r²SCAN predicts that a nearest-neighbor C_{As}–Si_{As} pair in zinc-blende GaAs (F-43m, no. 216) has a lowest energy found at a separation of 5.67 Å relative to the nearest-neighbor pair (charge state -2) of -0.06 eV.

r²SCAN gives a nearest-neighbor Ca_{Ga}–Si_{Ga} pair in wurtzite GaN a lowest energy found at a separation of 4.5 Å relative to the nearest-neighbor pair (charge state 0) of 0.33 eV.

r²SCAN gives a nearest-neighbor C_{O}–Mg_{Zr} pair in baddeleyite (ZrO2) a lowest energy found at a separation of 3.88 Å relative to the nearest-neighbor pair (charge state -4) of -0.70 eV, a lowest energy found at a separation of 4.05 Å relative to the nearest-neighbor pair (charge state -4) of -0.59 eV, a lowest energy found at a separation of 4.27 Å relative to the nearest-neighbor pair (charge state -4) of -0.71 eV, a lowest energy found at a separation of 4.4 Å relative to the nearest-neighbor pair (charge state -4) of -0.77 eV, a lowest energy found at a separation of 4.47 Å relative to the nearest-neighbor pair (charge state -4) of -0.66 eV and a lowest energy found at a separation of 4.52 Å relative to the nearest-neighbor pair (charge state -4) of -0.56 eV.

r²SCAN predicts that a nearest-neighbor F_{O}–Sb_{Sn} pair in rutile SnO2 (P42/mnm, no. 136) has a lowest energy found at a separation of 3.61 Å relative to the nearest-neighbor pair (charge state +2) of -0.32 eV, a lowest energy found at a separation of 3.81 Å relative to the nearest-neighbor pair (charge state +2) of -0.27 eV, a lowest energy found at a separation of 4.26 Å relative to the nearest-neighbor pair (charge state +2) of -0.37 eV, a lowest energy found at a separation of 4.67 Å relative to the nearest-neighbor pair (charge state +2) of -0.27 eV and a lowest energy found at a separation of 4.83 Å relative to the nearest-neighbor pair (charge state +2) of -0.35 eV.

r²SCAN predicts that Si on Ga's site next to Ti on Ga's site in β-Ga2O3 (C2/m) has a lowest energy found at a separation of 4.47 Å relative to the nearest-neighbor pair (charge state +2) of -0.02 eV.

r²SCAN predicts that a nearest-neighbor C_{N}–Mg_{Si} pair in beta-Si3N4 (remark: C_N–Mg_Si can rearrange into a lower defect) has a lowest energy found at a separation of 3.11 Å relative to the nearest-neighbor pair (charge state -3) of -1.23 eV, a lowest energy found at a separation of 3.3 Å relative to the nearest-neighbor pair (charge state -3) of -1.23 eV, a lowest energy found at a separation of 3.38 Å relative to the nearest-neighbor pair (charge state -3) of -1.17 eV and a lowest energy found at a separation of 3.58 Å relative to the nearest-neighbor pair (charge state -3) of -1.16 eV.

r²SCAN predicts that a nearest-neighbor S_{O}–S_{O} pair in zincite (ZnO) has a lowest energy found at a separation of 4.56 Å relative to the nearest-neighbor pair (charge state 0) of -0.10 eV.

r²SCAN gives a nearest-neighbor Ge_{C}–Mg_{C} pair in cubic diamond (C) a lowest energy found at a separation of 2.52 Å relative to the nearest-neighbor pair (charge state -2) of -1.79 eV, a lowest energy found at a separation of 2.95 Å relative to the nearest-neighbor pair (charge state -2) of -1.90 eV and a lowest energy found at a separation of 3.56 Å relative to the nearest-neighbor pair (charge state -2) of -1.51 eV.

r²SCAN predicts that Ge on In's site next to Ge on In's site in bixbyite In2O3 (Ia-3) has a lowest energy found at a separation of 5.08 Å relative to the nearest-neighbor pair (charge state +2) of 0.26 eV and a lowest energy found at a separation of 5.13 Å relative to the nearest-neighbor pair (charge state +2) of 0.17 eV.

r²SCAN gives Ca on Al's site next to Y on Al's site in alpha-Al2O3 (R-3c) a lowest energy found at a separation of 3.85 Å relative to the nearest-neighbor pair (charge state -1) of 0.22 eV.

r²SCAN gives a nearest-neighbor Cd_{In}–Cd_{In} pair in zinc-blende InP a lowest energy found at a separation of 5.91 Å relative to the nearest-neighbor pair (charge state -2) of -0.10 eV.

r²SCAN gives a nearest-neighbor In_{Si}–N_{Si} pair in diamond cubic Si (Fd-3m, no. 227) a lowest energy found at a separation of 3.85 Å relative to the nearest-neighbor pair (charge state 0) of 1.28 eV, a lowest energy found at a separation of 4.52 Å relative to the nearest-neighbor pair (charge state 0) of 1.57 eV and a lowest energy found at a separation of 5.45 Å relative to the nearest-neighbor pair (charge state 0) of 1.54 eV.

r²SCAN gives a nearest-neighbor Li_{Zn}–N_{Se} pair in zinc-blende ZnSe (F-43m, no. 216) a lowest energy found at a separation of 4.7 Å relative to the nearest-neighbor pair (charge state -2) of -0.24 eV.

r²SCAN gives a nearest-neighbor Al_{Hf}–Mg_{Hf} pair in monoclinic HfO2 (P21/c, no. 14) a lowest energy found at a separation of 4.54 Å relative to the nearest-neighbor pair (charge state -3) of 0.06 eV.

r²SCAN gives F on O's site next to F on O's site in rhombohedral LaAlO3 (R-3c) a lowest energy found at a separation of 5.37 Å relative to the nearest-neighbor pair (charge state +2) of -0.10 eV.

r²SCAN gives a nearest-neighbor Bi_{Ge}–In_{Ge} pair in alpha-Ge a lowest energy found at a separation of 4.01 Å relative to the nearest-neighbor pair (charge state 0) of 0.18 eV, a lowest energy found at a separation of 4.71 Å relative to the nearest-neighbor pair (charge state 0) of 0.17 eV and a lowest energy found at a separation of 5.68 Å relative to the nearest-neighbor pair (charge state 0) of 0.23 eV.